At the HSE06+SOC level, holes in Ba2SnSbP [P21/m] shows a Seebeck coefficient at 600 K and a carrier concentration of 1e+18 cm⁻³ of -115 μV K⁻¹, a Seebeck coefficient at 600 K and a carrier concentration of 1e+19 cm⁻³ of 150 μV K⁻¹, a Seebeck coefficient at 600 K and a carrier concentration of 1e+20 cm⁻³ of 193 μV K⁻¹ and a Seebeck coefficient at 600 K and a carrier concentration of 1e+21 cm⁻³ of 33 μV K⁻¹.
According to HSE06+SOC, holes in the valence band of double perovskite Cl₆Cs₂NaY has a peak thermoelectric power factor per relaxation time at 300 K of 25 ×10¹⁰ W/(m K² s), a peak thermoelectric power factor per relaxation time at 600 K of 38 ×10¹⁰ W/(m K² s) and a peak thermoelectric power factor per relaxation time at 900 K of 43 ×10¹⁰ W/(m K² s).
At the r2SCAN level, KO₈P₂Sb [R-3] shows a mean phonon frequency ⟨ω⟩ for K atoms of 88 cm^-1, a mean phonon frequency ⟨ω⟩ for Sb atoms of 242 cm^-1, a mean phonon frequency ⟨ω⟩ for P atoms of 642 cm^-1 and a mean phonon frequency ⟨ω⟩ for O atoms of 516 cm^-1.
According to r2SCAN, Ca2MnN3 [C2/c] has a Ca rms displacement from equilibrium along a, ⟨u_a²⟩^(1/2), at 298 K of 0.108 Å, an rms displacement u_rms of Ca along [010] at T = 298 K of 0.078 Å, an rms thermal displacement of Ca atoms parallel to c at 298 K of 0.077 Å, a Mn rms displacement from equilibrium along a, ⟨u_a²⟩^(1/2), at 298 K of 0.068 Å, an rms displacement u_rms of Mn along [010] at T = 298 K of 0.065 Å and an rms thermal displacement of Mn atoms parallel to c at 298 K of 0.061 Å.
At the r2SCAN level, GeO₄Sr₂ [Pna2₁] shows a vib. free energy (50 K) of 58 meV per atom, a vib. free energy (100 K) of 56 meV per atom, a vib. free energy (200 K) of 43 meV per atom, a vib. free energy (298 K) of 22 meV per atom, a vib. free energy (600 K) of -80 meV per atom and a vib. free energy (1000 K) of -270 meV per atom.
According to PBEsol+SOC, Al₄GeIr [I4₁/amd] has an unscreened plasma frequency of 4.5 eV, a ⟨v_F²⟩^(1/2) of 0.73 ×10⁶ m/s, a D(EF) including both spins of 0.26 per eV per atom, a λ of 0.33, an electron-phonon coupling parameter for transport of 0.33 and a phonon energy at which the cumulative transport electron-phonon coupling reaches half its total of 19 meV.
At the r2SCAN+SOC level, CB electrons in scheelite-type AgO₄Tc shows a Seebeck coefficient at 600 K and a carrier concentration of 1e+18 cm⁻³ of -674 μV K⁻¹, a Seebeck coefficient at 600 K and a carrier concentration of 1e+19 cm⁻³ of -475 μV K⁻¹, a Seebeck coefficient at 600 K and a carrier concentration of 1e+20 cm⁻³ of -280 μV K⁻¹ and a Seebeck coefficient at 600 K and a carrier concentration of 1e+21 cm⁻³ of -102 μV K⁻¹.
At the HSE06 level, the O 1s core level of Ba2ZnO3 [C2/c] shows an EB measured from E_VBM of 526.24 eV.
According to r2SCAN, CdSSe₄Zn₄ [Imm2] has a maximum longitudinal piezoelectric coefficient e33* of 0.09 C/m2, a longitudinal piezoelectric d constant maximised over direction of 1.2 pC/N, a maximum shear piezoelectric charge constant of 2.3 pC/N, a hydrostatic piezoelectric strain coefficient (magnitude) of 0.1 pC/N, a maximum g33 over all directions of 14.7 mV m/N and a square of the maximum thickness-mode electromechanical coupling factor of 0.1 %.
At the PBEsol+SOC level, BaIn₂Ir [Cmcm] shows an unscreened plasma frequency of 3.2 eV, a ⟨v_F²⟩^(1/2) of 0.45 ×10⁶ m/s, a D(EF) including both spins of 0.48 per eV per atom, a λ of 0.43, an electron-phonon coupling parameter for transport of 0.42 and a phonon energy at which the cumulative transport electron-phonon coupling reaches half its total of 8.9 meV.
At the HSE06+SOC level, holes in the valence band of CdMgTe₂ [R3m] shows a peak thermoelectric power factor per relaxation time at 300 K of 6.5 ×10¹⁰ W/(m K² s), a peak thermoelectric power factor per relaxation time at 600 K of 18 ×10¹⁰ W/(m K² s) and a peak thermoelectric power factor per relaxation time at 900 K of 30 ×10¹⁰ W/(m K² s).
At the r2SCAN and HSE06 level, Ag₂F₆Sr [P2₁/m] shows a static k value of 7.0.
At the r2SCAN level, F₇SbSr [P-1] (at 300 K) shows a κ_lat (a axis) of 1.2 W/m·K, a b-axis lattice thermal conductivity of 0.81 W/m·K and a κL along c of 0.89 W/m·K.
According to r2SCAN+rVV10, F₁₀MgTe₂ [Ibam] (remark: has imaginary modes; without LO-TO splitting) has a highest optical phonon frequency at Γ of 643 cm^-1.
At the r2SCAN level, CuAu-I AlAs₂Ga shows a heat capacity per unit mass at constant volume and 298 K of 0.366 J g⁻¹ K⁻¹.
According to r2SCAN+U, Cr₂O₁₃P₄ [P2₁/c] (at 300 K) has a third- to second-order force ratio F3/F2 in percent at classical thermal displacements of 13, a percent of heat-carrying phonon scattering due to four-phonon processes of 27 and a 100 × κC/(κP + κC) of 24.